Simulation summary

LaInSeS in Pm was studied in hybrid DFT (HSE06), where its mean distance from the In site to its 3 nearest neighbours equals 2.692 Å. Within DFT (r2SCAN), LaYSc2Au4In4 in C2/m is found to have a mean distance from the In site to its 3 nearest neighbours of 2.710 Å.